Task: estimate the HSE06 + SOC result for the interface of In0.0625Al0.6875Ga0.25N with AlN, coherently strained to (0001)-oriented AlN.
Answer: band offset CBM(AlN) − CBM(In0.0625Al0.6875Ga0.25N) 0.857 eV, calculated energy gap of In0.0625Al0.6875Ga0.25N 4.30 eV and calculated energy gap of AlN 5.64 eV